Simulation summary

According to r2SCAN+D3(BJ), orthorhombic Hf4Ni4BiSb3 [Fmm2] (remark: doubtful: the average over energy may be far from the value at the Fermi level itself, and can even change the other way) has an electronic density of states near the Fermi level (within about 0.4 eV) of 0.542 states/eV per atom.

According to r2SCAN+D3(BJ), a substitutional Ta impurity at the Ti site (Ta(Ti)) in hexagonal Ti3Rh2In3 [P-62m] (sublattice concentration 1/9) has an electronic density of states near the Fermi level (within about 0.4 eV) of 0.593 states/eV per atom.

At the HSE06 hybrid DFT level, tetragonal Sr2Fe2OSe2F2 [I4/mmm] shows an electronic density of states near the Fermi level (within about 0.4 eV) of 0.000 states/eV per atom and a highest spin magnetic moment among all atomic sites of 3.490 μB.

According to HSE03, monoclinic SnPt2STe4Se [Cm] has an electronic density of states near the Fermi level (within about 0.4 eV) of 0.162 states/eV per atom.

At the DFT (PBEsol) level, a neutral Ag-on-Pt antisite (site 3 of 5) in Pt12AgZn3 [P4/mmm] (32-atom cell) shows an electronic density of states near the Fermi level (within about 0.4 eV) of 0.754 states/eV per atom.

According to r2SCAN meta-GGA, a neutral La vacancy (16-fold site) in La4SbN2 [P21/m] (28-atom cell) has an electronic density of states near the Fermi level (within about 0.4 eV) of 0.559 states/eV per atom.

At the r2SCAN meta-GGA level, Ni3In7 [Im-3m] shows an electronic density of states near the Fermi level (within about 0.4 eV) of 0.274 states/eV per atom.

At the WC level, Cu2Al3 [P-3m1] shows an electronic density of states near the Fermi level (within about 0.4 eV) of 0.267 states/eV per atom.

According to DFT-LDA, a substitutional Pt impurity at the Ni site (Pt(Ni)) in monoclinic CaNi4Ga8 [C2/m] (sublattice concentration 1/8) has an electronic density of states near the Fermi level (within about 0.4 eV) of 0.365 states/eV per atom.

At the N12-SX level, a substitutional Cd impurity at the Mg site (Cd(Mg)) (site 2 of 2) in tetragonal Mg4ScSe5 [I4/mmm] (sublattice concentration 1/20) shows an electronic density of states near the Fermi level (within about 0.4 eV) of 0.185 states/eV per atom.

According to r2SCAN-L, a neutral O interstitial defect (O(i)) in monoclinic Ga4Al4N7As [Cm] (32-atom simulation cell) has an electronic density of states near the Fermi level (within about 0.4 eV) of 0.003 states/eV per atom.

According to DFT (PBEsol), a neutral Zr-on-Hf antisite in HfZrO [P3m1] (27-atom cell) has an electronic density of states near the Fermi level (within about 0.4 eV) of 0.328 states/eV per atom.

At the r2SCAN+rVV10 level, a substitutional Fe impurity at the Mo site (Fe(Mo)) (15-fold site) in orthorhombic Mo4Ni3 [Cmmm] (sublattice concentration 1/16) (remark: doubtful: the cells may be in different spin or electronic states, so their differences needn't come from the stated change) shows an electronic density of states near the Fermi level (within about 0.4 eV) of 0.951 states/eV per atom.

At the optPBE-vdW level, tetragonal ordered CrFe2Al0.5Ga0.5 [P-4m2] (remark: doubtful) shows an electronic density of states near the Fermi level (within about 0.4 eV) of 0.921 states/eV per atom, an electron spin polarization in an energy window around E_F of -15.03 % and a highest spin magnetic moment among all atomic sites of 2.372 μB.

At the rev-vdW-DF2 level, tetragonal MgCuIn4 [I4/mcm] shows an electronic density of states near the Fermi level (within about 0.4 eV) of 0.317 states/eV per atom.

At the SCAN level, Ti2W3N5 [P-6m2] shows an electronic density of states near the Fermi level (within about 0.4 eV) of 0.280 states/eV per atom.

According to MGGAC, tetragonal Sr2Au4ZnAl3 [P-4m2] has an electronic density of states near the Fermi level (within about 0.4 eV) of 0.471 states/eV per atom.

At the r2SCAN+SOC level, monoclinic La2Au7Al3 [P2/m] shows an electronic density of states near the Fermi level (within about 0.4 eV) of 0.438 states/eV per atom.

According to DFT (PBEsol), Ga substituting for Sn in TiRhCoSn [F-43m] (1 in 8) (remark: not the ground state) has an electronic density of states near the Fermi level (within about 0.4 eV) of 0.719 states/eV per atom, an electron spin polarization in an energy window around E_F of -8.66 %, a net spin magnetisation per cell of 13.64 μB and a highest spin magnetic moment among all atomic sites of 1.247 μB.

At the DFT (PBEsol) level, a neutral In-site vacancy (V(In)) (5-fold site) in tetragonal Sr2CaPd4In3 [P-4m2] (30-atom simulation cell) (remark: doubtful: it relaxed to a cell whose proportions differ from the given one's by over 8%) shows an electronic density of states near the Fermi level (within about 0.4 eV) of 0.521 states/eV per atom.

According to HSE06 hybrid DFT, a neutral B interstitial in Yb4Os7Ge6 [Im-3m] (34-atom cell) has an electronic density of states near the Fermi level (within about 0.4 eV) of 0.560 states/eV per atom.

According to r2SCAN+SOC, tetragonal RuZnSn4 [I4/mcm] (remark: doubtful) has an electronic density of states near the Fermi level (within about 0.4 eV) of 0.271 states/eV per atom.

According to DFT (PBEsol), a substitutional Fe impurity at the Ni site (Fe(Ni)) in monoclinic LaRh2NiB [P2/m] (sublattice concentration 1/6) has an electronic density of states near the Fermi level (within about 0.4 eV) of 0.273 states/eV per atom, an electron spin polarization in an energy window around E_F of -35.64 %, a net spin magnetisation per cell of 1.096 μB and a highest spin magnetic moment among all atomic sites of 1.192 μB.

According to HISS, a substitutional Bi impurity at the Sn site (Bi(Sn)) in cubic inverse perovskite Ba3SnN (sublattice concentration 1/8) has an electronic density of states near the Fermi level (within about 0.4 eV) of 0.966 states/eV per atom.

At the DFT (PBEsol) level, a substitutional Sn impurity at the Ge site (Sn(Ge)) in tetragonal MgYGe [I4/mmm] (sublattice concentration 1/10) shows an electronic density of states near the Fermi level (within about 0.4 eV) of 0.361 states/eV per atom.

According to DFT (PBEsol), a substitutional Nb impurity at the Hf site (Nb(Hf)) (site 2 of 2) in rhombohedral Hf2Zr2WC5 [R3m] (sublattice concentration 1/6) (remark: doubtful: the cells may differ in a second way, such as a distortion that only some of them made, so their differences needn't come from the stated change) has an electronic density of states near the Fermi level (within about 0.4 eV) of 0.217 states/eV per atom.

According to DFT (PBEsol), a substitutional S impurity at the B site (S(B)) in orthorhombic Ti4BN2 [Cmcm] (sublattice concentration 1/6) has an electronic density of states near the Fermi level (within about 0.4 eV) of 0.444 states/eV per atom.

At the vdW-DF3-opt2 level, a neutral Be vacancy (12-fold site) in Be12Nb [I4/mmm] (52-atom cell) shows an electronic density of states near the Fermi level (within about 0.4 eV) of 0.203 states/eV per atom.

According to HSE06 hybrid DFT, monoclinic Y3Zn2Ga [C2/m] has an electronic density of states near the Fermi level (within about 0.4 eV) of 0.557 states/eV per atom.

According to AM05, L12 TaIr3 [Pm-3m] has an electronic density of states near the Fermi level (within about 0.4 eV) of 0.408 states/eV per atom.

According to HSE06 hybrid DFT, Ti3NbGe8 [C222] has an electronic density of states near the Fermi level (within about 0.4 eV) of 0.246 states/eV per atom.

According to DFT (PBEsol), a substitutional S impurity at the N site (S(N)) in monoclinic CaLa2SnN [P2/m] (sublattice concentration 1/6) has an electronic density of states near the Fermi level (within about 0.4 eV) of 0.553 states/eV per atom.